Formula & Space group & Case & Method & Remark & Result \\
\hline
Cu$_{4}$AgRu$_{3}$ & Cm, no. 8 & on the lattice of Co3AgCu4 & DFT (r2SCAN) & - & density of states within about 0.2 eV of the Fermi energy 0.853 states/eV per atom \\
Cu$_{2}$Te & Cmcm, no. 63 & - & r2SCAN+D3(BJ) & - & density of states within about 0.2 eV of the Fermi energy 0.407 states/eV per atom \\
Ag7In & Fmmm & - & DFT-LDA & - & density of states within about 0.2 eV of the Fermi energy 0.288 states/eV per atom \\
Fe & R-3m, no. 166 & - & DFT (r2SCAN) & - & density of states within about 0.2 eV of the Fermi energy 1.244 states/eV per atom; Fermi-surface average of v$_{F}$ 3.166 10⁵ m/s \\
In$_{4}$SbSe$_{3}$ & I4/mmm, no. 139 & +1% biaxial strain in the (001) plane, other dimensions held & MS-PBEl & - & density of states within about 0.2 eV of the Fermi energy 0.366 states/eV per atom \\
SnCoNi$_{2}$ & F-43m, no. 216 & - & DFT (PBEsol) & doubtful & density of states within about 0.2 eV of the Fermi energy 1.450 states/eV per atom \\
Al$_{3}$Ni$_{4}$W & I4/mmm, no. 139 & +1% uniaxial strain along [001] & r2SCAN+rVV10 & - & density of states within about 0.2 eV of the Fermi energy 0.517 states/eV per atom; E$_{strain}$ 0.545 meV atom⁻¹; tension-positive uniaxial stress 1.376 GPa \\
TaSi4C5 & P3m1 & - & hybrid DFT (HSE06) & - & density of states within about 0.2 eV of the Fermi energy 0.176 states/eV per atom \\
ZrBaPI & R3m, no. 160 & - & DFT (PBEsol) & doubtful: the average over energy may be far from the value at the Fermi level itself, and can even change the other way & density of states within about 0.2 eV of the Fermi energy 0.445 states/eV per atom \\
AuRhFe & P4/nmm, no. 129 & - & DFT-LDA & - & density of states within about 0.2 eV of the Fermi energy 1.057 states/eV per atom; spin polarization near E$_{F}$ -8.94 %; largest local magnetic moment (spin contribution) 2.566 Bohr magnetons; E$_{MAE}$ (easy axis > 0) 0.146 meV atom⁻¹; magneto-crystalline anisotropy energy (MAE) per volume (positive values favour an easy axis) 1.665 MJ/m³; element-resolved orbital moment for the most magnetic element 0.075 Bohr magnetons \\
Os$_{2}$PuSi$_{2}$ & I4/mmm, no. 139 & - & rVV10+SOC & - & density of states within about 0.2 eV of the Fermi energy 1.283 states/eV per atom; largest local magnetic moment (spin contribution) 4.467 Bohr magnetons; largest absolute orbital contribution to an atom's magnetic moment 2.330 Bohr magnetons \\
HfTe$_6$VW & P3m1, #156 & - & r2SCAN+rVV10 & - & density of states within about 0.2 eV of the Fermi energy 0.470 states/eV per atom; spin polarization near E$_{F}$ 45.16 %; largest local magnetic moment (spin contribution) 1.686 Bohr magnetons \\
PdO$_{2}$F & C222$_{1}$, no. 20 & +1.5% biaxial strain in the (010) plane & DFT (r2SCAN) & - & density of states within about 0.2 eV of the Fermi energy 0.473 states/eV per atom; E$_{strain}$ 2.554 meV atom⁻¹; average in-plane stress (σ$_{xx}$ + σ$_{yy}$)/2 (tensile > 0) 2.174 GPa \\
SnSbSe$_{2}$ & P2$_{1}$/m, no. 11 & -0.5% biaxial strain in the (001) plane & DFT (r2SCAN) & - & density of states within about 0.2 eV of the Fermi energy 0.182 states/eV per atom; E$_{strain}$ 0.276 meV atom⁻¹; average in-plane stress (σ$_{xx}$ + σ$_{yy}$)/2 (tensile > 0) -0.286 GPa \\
Ni$_{2}$CoFe & Imm2, no. 44 & - & MVS & - & density of states within about 0.2 eV of the Fermi energy 0.848 states/eV per atom; Fermi-surface average of v$_{F}$ 3.330 10⁵ m/s; spin polarization near E$_{F}$ -71.53 %; largest local magnetic moment (spin contribution) 2.881 Bohr magnetons \\
NbV4Rh5 & P4/mmm & +1.2% uniaxial strain along [100] & optPBE-vdW & - & density of states within about 0.2 eV of the Fermi energy 1.112 states/eV per atom \\